Computed values

Ta2Co [I4/mcm], Ge substituting for Co, 1 in 8
functional: PET-OMat-S (machine-learned potential)
substitutional energy: -0.09 eV

Ca2AgAl7 [P4mm], Pb substituting for Ag, 1 in 4
functional: DFT-PBEsol
remark: doubtful
substitutional energy: 1.14 eV

Hf2Si [I4/mcm], Pd replacing Si, 1 out of 8
functional: DFT (LDA)
remark: doubtful: it includes the strain energy of another functional's geometry
substitutional energy: 1.53 eV

Al3Au2IrZrHf2 [Amm2], Ti replacing Zr, 1 out of 4
functional: optB86b-vdW
remark: doubtful: it includes the strain energy of another functional's geometry
substitutional energy: 0.61 eV

Zn2CdS3 [Imm2], Ag replacing Cd, 1 out of 5
functional: DFT-HSE06
remark: doubtful: it includes the strain energy of another functional's geometry
substitutional energy: 2.53 eV

Ag5Se4 [I4/m], Au replacing Ag (6-fold site), 1 out of 15
functional: DFT-PBEsol
substitutional energy: 0.10 eV

Ga4Ag6Ca [P-6m2], Pt replacing Ag (10-fold site), 1 out of 18
functional: DFT-r2SCAN
substitutional energy: -1.33 eV

HgPd5Se [P4/mmm], I replacing Se, 1 out of 4
functional: PET-OMAD-S (machine-learned potential)
substitutional energy: 1.46 eV

InMgSr3 [C2/c], Sn replacing In, 1 out of 6
functional: PET-MAD-S 1.6 (machine-learned potential)
substitutional energy: -0.54 eV

Ba3SrNb2O9 [P-3m1], Cs substituting for Ba (12-fold site), 1 in 9
functional: DFT-PBEsol
substitutional energy: 4.76 eV

VSb2Se4 [P-1], W replacing vanadium (site 1 of 2), 1 out of 4
functional: rVV10
substitutional energy: 2.53 eV

La5BaSb6 [C2/m], Zr replacing La (site 3 of 3), 1 out of 15
functional: r²SCAN+SOC
remark: doubtful: it includes the strain energy of another functional's geometry
substitutional energy: 1.40 eV